First-principles data

Compound	Symmetry	Functional	ε_misfit for the best simple lattice match to Ni(001) without symmetry breaking [%]
Sr2Cr3As2O2	I4/mmm, tetragonal	r2SCAN	14.0